Formula & Space group & System & Method & Result \\
\hline
EuPd₃ & - & (111) slab, ≈7 Å thick, Eu → La substitution at the outermost Eu sites & DFT-PBEsol & density of states within about 0.2 eV of the Fermi level 1.176 states/eV per atom; spin polarisation near the Fermi level 62.57 %; largest spin moment on one atom 6.429 μB \\
Sr₅Pt₂Sn & Fmmm & Zn substituting for Pt, 1-in-8 replacement & hybrid DFT (HSE06) & substitution energy 1.73 eV \\
CaLaPt₄Sn₂ & P-6m2 & Sb substituting for Sn, 1-in-8 replacement & DFT-PBEsol & density of states within about 0.4 eV of the Fermi level 0.501 states/eV per atom \\
Co₄Pt₆Ni₂Cu₃Au & P1 & - & DFT-PBEsol & volume 13.0 Å³/atom \\